Ta3NbFe4Co4Ga4 in P-43m, +3% biaxial strain in the (111) plane
functional: PBEsol
DOS near EF (about ±0.4 eV): 0.632 states/eV per atom
spin polarization near the Fermi level: 48.07 %
maximum site-projected spin moment: 0.606 μB
⟨σ∥⟩ (tension positive): 11.78 GPa

InSbTe2 in C2/m
functional: sX-LDA
calculated minimum direct energy gap: 0.563 eV

Fe2P in I4/mcm
functional: AM05
remark: doubtful: it includes the strain energy of another functional's geometry
heat of formation: -0.42 eV atom⁻¹
experiment: Fe2P (P-62m): formation enthalpy = -39 kcal/mol (298 K)

Ta8Cd in I4/mmm
functional: PET-OMAD-S (machine-learned potential)
stiffness matrix element C44: 67.23 GPa
ν (Hill average): 0.390
longitudinal wave velocity of the polycrystalline aggregate: 3.757 km/s
speed of sound (shear waves, polycrystal): 1.594 km/s
Debye temperature ΘD from the average sound velocity: 205.3 K

SbO2IF8 in P21/c, at 8 GPa
functional: r2SCAN+D3(BJ)
remark: doubtful
relative volume variation: -18.78 %

CrNbN2 in Cm
functional: vdW-DF-cx
remark: doubtful: it includes the strain energy of another functional's geometry
heat of formation: -1.23 eV atom⁻¹

Pb2LiCuS2F2 in P-4m2
functional: r²SCAN
V/N: 17.2 Å³/atom

Al2Te3 in Imm2
functional: WC
remark: doubtful
electron effective mass m*: 0.29 mₑ

Cu4Sc4Se7S in Imm2
functional: r²SCAN
remark: doubtful
electron effective mass m*: 1.19 mₑ

Sn5Ge10Pb in P3m1
functional: vdW-DF-C09
DOS near EF (about ±0.4 eV): 0.121 states/eV per atom

Mn3Co2 in C2/c
functional: MACE-MPA-0 (machine-learned potential)
remark: without LO-TO splitting
highest Γ-point phonon frequency: 218 cm-1

TaNb6 in I4/mmm
functional: r²SCAN
a-axis lattice constant: 3.303 angstrom
c-axis lattice parameter: 23.14 angstrom
mass density: 9.716 g/cm^3
mean nearest-neighbour distance: 2.858 angstrom
minimum distance from Ta to its nearest neighbors: 2.866 angstrom
distance from tantalum to the furthest atom in its first coordination sphere: 2.866 angstrom

ScAlSi2 in P-3m1
functional: OFR2
heat of formation: -0.34 eV atom⁻¹

Hf4GaGeC2 in P-6m2
functional: r²SCAN
heat of formation: -0.92 eV atom⁻¹

PbTiO3 in Amm2
functional: PBEsol+U
reciprocal of the direction-averaged inverse hole effective mass: 0.476 mₑ

Ti4PdCu in I422
functional: AM05
remark: doubtful: it includes the strain energy of another functional's geometry
heat of formation: -0.16 eV atom⁻¹

HfZn7 in Fm-3m
functional: r²SCAN
ν (Hill average): 0.358
longitudinal wave velocity of the polycrystalline aggregate: 3.950 km/s
speed of sound (shear waves, polycrystal): 1.856 km/s
Debye temperature ΘD from the average sound velocity: 248.5 K

InAl4As4Sb in R3m
functional: SCAN
reciprocal of the direction-averaged inverse hole effective mass: 0.250 mₑ

SnPbGe4Si10 in Amm2
functional: PBEsol
remark: doubtful: the gap is so narrow that the bands may be inverted
electron effective mass m*: 0.22 mₑ

3R delafossite YCuO2, +1.2% biaxial strain in the (10-10) plane
functional: G0W0+BSE
binding energy E_bind of the lowest momentum-direct exciton: 1.015 eV
energy of the first bright exciton: 3.380 eV
n(589 nm) with excitonic effects: 2.370

InCrO2 in C2/m, +1.5% biaxial strain in the (010) plane, other dimensions held
functional: PBEsol+DMFT
maximum long-time d-shell magnetic moment in the paramagnetic phase: 2.932 μB
maximum instantaneous local moment of a d shell: 3.075 μB

Cd3Mg2S3Te2 in I-4m2
functional: HSE06
remark: doubtful: it includes the strain energy of another functional's geometry
heat of formation: -0.89 eV atom⁻¹

BaRu2SiP in I4mm
functional: PET-OMAD-S (machine-learned potential)
G_VRH: 56.86 GPa
Young's modulus (Voigt–Reuss–Hill average): 137.5 GPa
stiffness matrix element C11: 199.3 GPa
stiffness matrix element C12: 82.77 GPa
stiffness matrix element C13: 41.23 GPa
stiffness matrix element C33: 77.57 GPa

Sc2Ta2BC2 in P1, on the lattice of Sc2Mo2BC2
functional: OFR2
DOS near EF (about ±0.4 eV): 0.450 states/eV per atom